Calculated properties

When an Ag atom occupying a Rh lattice site in IrRhIn2 (P4/mmm) (sublattice concentration 1/8) is calculated with GGA-PBEsol, the electronic density of states near the Fermi level (within about 0.4 eV) is 0.455 states/eV per atom.
When an ordered Hg0.8Zn0.2S(100) slab (I-4m2) (slab thickness = 8.1 Å) is calculated with GGA-PBEsol, the specific surface energy is 0.26 J m⁻².
We ran r²SCAN on a (11-20) film of PtAu3 (about 7 Å thick ({110} on the underlying cubic axes), with Pd for the outermost Au) and found that its electronic density of states near the Fermi level (within about 0.2 eV) is 0.900 states/eV per atom.
When an IrCu3Al6(11-20) slab (P3m1) (slab thickness = 8.3 Å) is calculated with GGA-PBEsol, the specific surface energy is 1.45 J m⁻².
When KRb3CdP2 (R3m) is calculated with PET-OMat-S (machine-learned potential), the shear sound speed (polycrystalline) is 1.475 km s⁻¹ and the elastic Debye temperature θD is 143.2 K.
When CrTiTaC3 (Cm) is calculated with HSE (remark: doubtful), the electronic density of states near the Fermi level (within about 0.4 eV) is 0.098 states/eV per atom and the highest spin magnetic moment among all atomic sites is 2.378 μ_B.
When an ordered Hf0.5Ti1.5BiP(11-20) slab (P3m1) (slab thickness = 3.7 Å) is calculated with r2SCAN+D3(BJ)+SOC, the electronic density of states near the Fermi level (within about 0.2 eV) is 0.670 states/eV per atom.
We ran MS-B86bl on ordered RuPdSb0.25As0.75 (P-43m) and found that its ΔEf is -0.18 eV/atom.
When the (10-11) surface of Pd2NiGe4 (R-3m) (9.9 Å film) is calculated with r²SCAN, the electronic density of states near the Fermi level (within about 0.2 eV) is 0.413 states/eV per atom.
We ran GGA-PBEsol on a neutral Hg-site vacancy (site 7 of 7) in Hg7Se2Te5 (Cm) (42-atom supercell, referenced to the pure elements) and found that its ΔEf is 1.48 eV.
We ran PET-OMAD-S (machine-learned potential) on neutral W on the Ti site in Ta3WTi2C6 (P-1) (24-atom supercell, referenced to the pure elements) and found that its ΔEf is 2.41 eV.
We ran DFT-LDA on RuZnCd5 (Immm) (remark: doubtful: it includes the strain energy of another functional's geometry) and found that its RuZn6–RuCd6 mixing energy (Fm-3m endmembers as reference) is 42.01 meV per atom.
We ran AM05 on a Li atom occupying a Mg lattice site in Mg2MnO3 (C2/m) (sublattice concentration 1/8) and found that its total magnetic moment per cell is 0.990 μ_B and its highest spin magnetic moment among all atomic sites is 4.405 μ_B.
When a Fe atom occupying a Cu lattice site in ZrCuSiP (P4/nmm) (sublattice concentration 1/8) is calculated with r²SCAN (remark: doubtful), the ΔE_sub is 0.21 eV.
When a Ru atom occupying a Ge lattice site in pyrochlore In2Ge2O7 (sublattice concentration 1/8) is calculated with GGA-PBEsol (remark: doubtful: differences from other cells or methods may come from unequal k-meshes, smearings or other settings), the highest spin magnetic moment among all atomic sites is 1.192 μ_B.
We ran GGA-PBEsol on a Mn atom occupying a Ti lattice site in Ti4As3 (I-43d) (sublattice concentration 1/16) and found that its electronic density of states near the Fermi level (within about 0.4 eV) is 0.769 states/eV per atom, its spin polarization near EF is -1.19 %, its total magnetic moment per cell is 3.266 μ_B and its highest spin magnetic moment among all atomic sites is 2.866 μ_B.
We ran HSE on a MnCoNi2(100) slab (I4/mmm) (slab thickness = 6.9 Å) (remark: doubtful: it includes the strain energy of another functional's geometry) and found that its specific surface energy is 1.43 J m⁻².
When a Mn atom occupying a Pd lattice site in MoSi2-type Ti2Pd (I4/mmm) (sublattice concentration 1/9) is calculated with r²SCAN, the a is 3.084 angstrom, the c-axis length is 9.927 angstrom, the average nearest-neighbor distance at the 8-coordinate dopant site is 2.657 angstrom and the relative change in volume per atom is -1.213 %.
We ran GGA-PBEsol on a ZrCuGa(100) slab (Pnma) (slab thickness = 12.9 Å) and found that its specific surface energy is 2.19 J m⁻².
We ran r2SCAN+D3(BJ) on ordered GaSe0.5S0.5 (Cm) and found that its density is 4.511 g/cc, its average nearest-neighbor distance ⟨dNN⟩ is 2.361 angstrom, its a is 15.96 angstrom, its unit cell dimension b is 3.670 angstrom, its c-axis length is 6.342 angstrom and its β (conventional cell) is 96.88 °.
We ran OFR2 on Ru2Zn11In (Pmma) (middle pair) and found that its electronic density of states near the Fermi level (within about 0.4 eV) is 0.378 states/eV per atom.
When ordered Mg2Al1.5Ga0.5S5 (Cm) is calculated with MACE-MPA-0+D3(BJ) (machine-learned potential), the atomic volume is 19.6 Å³ per atom.
When an In atom occupying a Mg lattice site in Ca2MgNi4Sb3 (P-4m2) (sublattice concentration 1/4) is calculated with GGA-PBEsol, the electronic density of states near the Fermi level (within about 0.4 eV) is 0.584 states/eV per atom.
When a Zn atom occupying a Cu lattice site in Rb2NaCuF6 (Fm-3m) (sublattice concentration 1/4) is calculated with GGA-PBEsol, the highest spin magnetic moment among all atomic sites is 1.035 μ_B.
When ZrSnS4 (Imma) is calculated with PET-MAD-S 1.6+D3(BJ) (machine-learned potential), the atomic volume is 23.4 Å³ per atom.
When neutral Pt on the Co site in CoPtNi6 (P4/mmm) (calculated in a cell of 32 atoms) is calculated with GGA-PBEsol, the electronic density of states near the Fermi level (within about 0.4 eV) is 1.413 states/eV per atom, the spin polarization near EF is -55.67 %, the total magnetic moment per cell is 22.18 μ_B and the highest spin magnetic moment among all atomic sites is 1.846 μ_B.
When neutral Al on the Ga site (site 3 of 4) in Ga2AlN3 (Pm) (24-atom supercell, referenced to the pure elements) is calculated with PET-MAD-S 1.6 (machine-learned potential), the ΔEf is -1.94 eV.
When a neutral Au-site vacancy (site 3 of 5) in Au5Ag (Amm2) (Ag-rich environment, 36 atoms per supercell) is calculated with DFT-LDA (remark: doubtful: it includes the strain energy of another functional's geometry), the ΔEf is 1.81 eV.
We ran HISS on Sc5PSe4 (I4/m) and found that its electronic density of states near the Fermi level (within about 0.4 eV) is 0.318 states/eV per atom.
We ran revTPSS on Sb2Ge2O7 (C2/m) (remark: doubtful: it includes the strain energy of another functional's geometry) and found that its ΔEf is -1.38 eV/atom.
When an Y2PdGa(110) slab (P4/mmm) (slab thickness = 12.4 Å) is calculated with HISS (remark: doubtful: it includes the strain energy of another functional's geometry), the specific surface energy is 1.14 J m⁻².
We ran AM05 on an Au atom occupying a Ni lattice site in Pd3NiGa4 (R3) (sublattice concentration 1/4) and found that its electronic density of states near the Fermi level (within about 0.4 eV) is 0.267 states/eV per atom.